Calculated properties

Co1 Ga2 (P4/mmm, #123) by r²SCAN → shear modulus 72 GPa, Young's modulus E 184 GPa
Br2 Po2 Sr3 (R$\bar{3}$m, #166) by r2SCAN+rVV10 → shear modulus 15 GPa, Young's modulus E 38 GPa
alpha-yttrium fluorosulfide by r²SCAN → shear modulus 61 GPa, Young's modulus E 155 GPa
Co2 Si2 Zr1 (I4/mmm, #139) by r²SCAN → shear modulus 125 GPa, Young's modulus E 311 GPa